Calculated properties

With r2SCAN+rVV10, we obtain for Ge1 La1 Ni1 (space group P4/nmm, tetragonal) (on the lattice of LaRuGe) a N(E) within ~0.2 eV of E_F of 0.734 states/eV per atom.

With HSE06, we obtain for ordered Cd0.8Hg0.2S0.2Se0.8 (space group R3m, rhombohedral) (+1.6% biaxial strain in the (0001) plane) a lattice constant a of 4.382 angstrom, a c lattice constant of 52.13 angstrom, a density ρ of 5.737 g/cm3, an average nearest-neighbor distance of 2.642 angstrom, a shortest bond length from Cd to its first coordination sphere of 2.558 angstrom and a longest Cd–neighbour distance in the first coordination sphere of 2.670 angstrom.

With LMBJ, we obtain for SrPdO3 (space group P63mc) a calculated energy band gap of 3.04 eV.

Calculations on Pb1 Se2 Sn1 (space group P4/mmm, tetragonal) with r²SCAN yield a softest optical mode frequency at q = 0 (negative if unstable) of -74.87 1/cm.

With GFN1-xTB (tight binding), we obtain for Al1 P1 (space group P-6m2, hexagonal) a volume per atom of 18.2 Å³ per atom.

Calculations on Cd3 S4 Se2 Zn3 (space group P3m1, trigonal) with WC yield an electron effective mass of 0.11 m_e.

Calculations on ordered PbSe0.8Te0.2 (space group C2/m, monoclinic) (-0.75% uniaxial strain along [001]) with HSE06 yield a softest optical mode frequency at q = 0 (negative if unstable) of 15.28 1/cm.

With r²SCAN, we obtain for NbNi3 (space group Fmmm) a lattice constant a of 5.099 angstrom, a b-axis lattice constant of 5.101 angstrom, a c lattice constant of 7.415 angstrom, a density ρ of 9.264 g/cm3, an average nearest-neighbor distance of 2.549 angstrom and an average bond length from Ni to its 12 closest atoms of 2.574 angstrom.

Calculations on Au2 In1 Pd1 Sb1 (space group P3m1, trigonal) with SG4 yield a N(E) within ~0.2 eV of E_F of 0.394 states/eV per atom.

With PBEsol, we obtain for Au1 Ta3 Zn2 (space group P4/mmm, tetragonal) (on the lattice of Ta3CuZn2) (remark: without LO-TO splitting) a maximum zone-center phonon frequency (no LO-TO splitting) of 262 1/cm.

Calculations on Al1 N1 (space group F-43m, cubic) with DD-RSH-CAM yield a calculated energy band gap of 5.46 eV. Measurements on it find a band gap of 5.34 eV (zinc blende, indirect).

Calculations on Ag7 Cu1 S4 (space group Cm, monoclinic) with rVV10 yield an average bond length from Ag to its 6 closest atoms of 2.769 angstrom.